LuZnPO [R$\bar{3}$m, No. 166] (evaluated at temperature T = 300 K) was studied in DFT (r2SCAN), where its κ$_{L}$,a equals 7.4 W m-1 K-1, its κ$_{L}$ along b equals 7.4 W m-1 K-1 and its lattice thermal conductivity along the c axis equals 4.2 W m-1 K-1.